| Formula | Space group | System | Method | Remark | Result |
|---|---|---|---|---|---|
| LuIr2Al3 | P6/mmm | - | LAK | - | volume 17 Å³ per atom |
| Na2CaMgAs2 | P-4m2 | - | GGA-PBEsol | doubtful | hole mass (harmonic mean over directions) 2.078 m_e |
| BaPdAlSi2 | I4mm | - | HSE | - | bulk modulus 76 GPa |
| ZrVAg | P4/nmm | - | GGA-PBEsol | - | resistivity from phonons at 300 K (in the basal plane) 32.52 μΩ cm; resistivity from phonons at 300 K (along c) 60.21 μΩ cm; electron-phonon coupling constant λ 0.620; electrons' mean free path at 300 K 4.074 nm |
| TiCu4Al3 | I4/mmm | - | GGA-PBEsol | - | density of states within about 0.2 eV of the Fermi level 0.564 states/eV per atom; shear modulus (Hill average) 44.43 GPa; Young's modulus (Hill average) 120.1 GPa; elastic constant C11 232.0 GPa; elastic constant C12 58.34 GPa; elastic constant C13 125.5 GPa |
| Sc2NiAg | Fm-3m | - | GGA-PBEsol | without LO-TO splitting | top optical phonon 240 cm⁻¹ |
| Ba4PCl5 | Immm | - | MACE-MPA-0 (machine-learned potential) | - | bulk modulus 25 GPa |
| AgZrPO5 | C2/c | - | SevenNet-l3i5 (machine-learned potential) | - | shear modulus (Hill average) 37.45 GPa; Young's modulus (Hill average) 98.52 GPa; Poisson's ratio (Hill average) 0.315; longitudinal speed of sound in a polycrystal 5.466 km/s; transverse speed of sound in a polycrystal 2.839 km/s; elastic Debye temperature 393.9 K |
| MgSiF6 | Fm-3m | - | PBEsol+D3 | - | volume 12 Å³ per atom |
| Ga2Al2N3As | P3m1 | +3% biaxial strain in the (0001) plane, other dimensions held | GGA-PBEsol | without LO-TO splitting | top optical phonon 649 cm⁻¹ |
| LiScCl4 | P2/m | - | optB88-vdW | doubtful | hole mass (harmonic mean over directions) 1.589 m_e |
| Sc3GaO | Pm-3m | - | r²SCAN | - | electron-phonon coupling constant λ 0.370; electrons' mean free path at 300 K 4.630 nm |